{"compound": "rutile MgF2", "space_group": "P42/mnm, no. 136", "system": "B interstitial (B_i), chemical potentials referenced to the elemental phases", "method": "r²SCAN with HSE06 band edges", "remark": "a lower state may be missing; an unsure finite-size correction; not checked against measurements", "formation energy (EF = Eg/2) [eV]": 3.19, "energetically most favorable charge state, Fermi level halfway between VBM and CBM [e]": 3}
{"compound": "zincblende Ge0.5Si0.5", "system": "Ca substitutional on Ge (CaGe), chemical potentials referenced to the elemental phases", "method": "rev-vdW-DF2 with HSE06 band edges", "remark": "not converged with the cell's size; not checked against measurements", "formation energy (EF = Eg/2) [eV]": 2.23, "energetically most favorable charge state, Fermi level halfway between VBM and CBM [e]": -1}
{"compound": "tetragonal Zn2SnO4", "space_group": "P4122, no. 91", "system": "Si substitutional on Zn (SiZn), 4c Wyckoff site, 4 O neighbors at an average of 1.99 Å, chemical potentials referenced to the elemental phases (Δμi = 0)", "method": "rev-vdW-DF2 with HSE06 band edges", "remark": "not checked against measurements", "formation energy (EF = Eg/2) [eV]": -4.25, "energetically most favorable charge state, Fermi level halfway between VBM and CBM [e]": 2}
{"compound": "InN", "system": "B interstitial (B_i), chemical potentials referenced to the elemental phases", "method": "hybrid DFT (HSE06)", "remark": "an unsure finite-size correction; a lower state may be missing; not checked against measurements", "formation energy (EF = Eg/2) [eV]": -1.59, "energetically most favorable charge state, Fermi level halfway between VBM and CBM [e]": 3, "charge-state +3 formation energy (EF at the VB maximum) [eV]": -2.60}
{"compound": "Ge", "system": "substitutional Sr atom (SrGe), chemical potentials referenced to the elemental phases", "method": "r²SCAN with HSE06 band edges", "remark": "an unsure finite-size correction; not converged with the cell's size; not checked against measurements", "formation energy (EF = Eg/2) [eV]": 2.03, "energetically most favorable charge state, Fermi level halfway between VBM and CBM [e]": -1}
{"compound": "rhombohedral Pb2ZrTiO6", "space_group": "R3m, no. 160", "system": "Ta substitutional on Zr (TaZr), chemical potentials referenced to the elemental phases", "method": "r²SCAN with HSE06 band edges", "remark": "not checked against measurements", "formation energy (EF = Eg/2) [eV]": 0.64, "energetically most favorable charge state, Fermi level halfway between VBM and CBM [e]": 1}
{"compound": "B-Ta2O5", "system": "F substitutional on O (FO), site 8f (2 Ta, ⟨d⟩ = 1.92 Å), chemical potentials of the pure elements", "method": "rev-vdW-DF2 with HSE06 band edges", "remark": "not checked against measurements", "formation energy (EF = Eg/2) [eV]": -1.31, "energetically most favorable charge state, Fermi level halfway between VBM and CBM [e]": 1}
{"compound": "cubic ordered In0.75Al0.25As", "space_group": "P-43m, no. 215", "system": "Mo substitutional on Al (MoAl), chemically ordered alloy, elemental reservoirs (Δμi = 0 for all species)", "method": "hybrid DFT (HSE06)", "remark": "a hybrid suits this metal reservoir poorly; not checked against measurements", "formation energy (EF = Eg/2) [eV]": 2.54, "energetically most favorable charge state, Fermi level halfway between VBM and CBM [e]": 1, "charge-state +1 formation energy (EF at the VB maximum) [eV]": 2.03, "charge-state 0 formation energy (EF at the VB maximum) [eV]": 3.02}
{"compound": "zinc-blende InP", "space_group": "F-43m", "system": "Ge on P's site, with the pure elements as reservoirs", "method": "r²SCAN+rVV10 with HSE06 band edges", "remark": "not checked against measurements", "formation energy (EF = Eg/2) [eV]": 1.53, "energetically most favorable charge state, Fermi level halfway between VBM and CBM [e]": -1}
{"compound": "cubic In2O3", "system": "C interstitial (C_i), chemical potentials referenced to the elemental phases", "method": "rev-vdW-DF2 with HSE06 band edges", "remark": "a lower state may be missing; an unsure finite-size correction; not checked against measurements", "formation energy (EF = Eg/2) [eV]": -0.43, "energetically most favorable charge state, Fermi level halfway between VBM and CBM [e]": 4}
{"compound": "AlSb", "system": "N interstitial (N_i), chemical potentials referenced to the elemental phases", "method": "rev-vdW-DF2 with HSE06 band edges", "remark": "a lower state may be missing; not checked against measurements", "formation energy (EF = Eg/2) [eV]": 1.24, "energetically most favorable charge state, Fermi level halfway between VBM and CBM [e]": -1}
{"compound": "anatase TiO2", "space_group": "I41/amd", "system": "interstitial Ru, with the pure elements as reservoirs", "method": "hybrid DFT (HSE06)", "remark": "a lower state may be missing; the guest may have taken a host atom's site; a hybrid suits this metal reservoir poorly; not checked against measurements", "formation energy (EF = Eg/2) [eV]": -1.50, "energetically most favorable charge state, Fermi level halfway between VBM and CBM [e]": 4, "charge-state +5 formation energy (EF at the VB maximum) [eV]": -10.54, "charge-state +4 formation energy (EF at the VB maximum) [eV]": -8.87}
{"compound": "tetragonal HfSiO4", "space_group": "I41/amd, no. 141", "system": "Cl interstitial (Cl_i), chemical potentials referenced to the elemental phases", "method": "rev-vdW-DF2 with HSE06 band edges", "remark": "a lower state may be missing; not checked against measurements", "formation energy (EF = Eg/2) [eV]": 4.81, "energetically most favorable charge state, Fermi level halfway between VBM and CBM [e]": -1}
{"compound": "ZnO", "system": "Ni interstitial (Ni_i), chemical potentials referenced to the elemental phases", "method": "r²SCAN with HSE06 band edges", "remark": "a lower state may be missing; not checked against measurements", "formation energy (EF = Eg/2) [eV]": 1.34, "energetically most favorable charge state, Fermi level halfway between VBM and CBM [e]": 2}
{"compound": "MgAl2O4 spinel", "space_group": "Fd-3m", "system": "Na on Al's site, with the pure elements as reservoirs", "method": "hybrid DFT (HSE06)", "remark": "not checked against measurements", "formation energy (EF = Eg/2) [eV]": 5.70, "energetically most favorable charge state, Fermi level halfway between VBM and CBM [e]": -2, "charge-state -1 formation energy (EF at the VB maximum) [eV]": 11.25, "charge-state -2 formation energy (EF at the VB maximum) [eV]": 12.88}
{"compound": "2H-WSe2", "system": "F interstitial (F_i), chemical potentials referenced to the elemental phases", "method": "r²SCAN+rVV10 with HSE06 band edges", "remark": "a lower state may be missing; not checked against measurements", "formation energy (EF = Eg/2) [eV]": -1.43, "energetically most favorable charge state, Fermi level halfway between VBM and CBM [e]": -1}